DFT results

compound & space group & functional & result \\
\hline
Ba3Ag2N & C2/c & r2SCAN & field gradient Vzz (Ag) -7.70 ×10²¹ V/m²; field gradient's asymmetry (Ag) 0.77; field gradient Vzz (N) 1.15 ×10²¹ V/m²; field gradient's asymmetry (N) 0.99; quadrupole coupling size (N) 0.570 MHz; highest NQR line (N) 0.569 MHz \\
tavorite LiFe(SO4)F & P-1, #2 & r2SCAN+U & field gradient Vzz (Li) -0.133 ×10²¹ V/m²; field gradient's asymmetry (Li) 0.49; quadrupole coupling size (Li) 0.128 MHz; highest NQR line (Li) 0.067 MHz; field gradient Vzz (S) -1.18 ×10²¹ V/m²; field gradient's asymmetry (S) 0.16 \\
Pr3CoGe2 & Pnma, #62 & r2SCAN & field gradient Vzz (Co) 7.33 ×10²¹ V/m²; field gradient's asymmetry (Co) 0.04; quadrupole coupling size (Co) 74.4 MHz; highest NQR line (Co) 15.9 MHz \\
RbFeTaSe3 & P21/m, #11 & r2SCAN & field gradient Vzz (Ta) -6.60 ×10²¹ V/m²; field gradient's asymmetry (Ta) 0.10; quadrupole coupling size (Ta) 506 MHz; highest NQR line (Ta) 108 MHz \\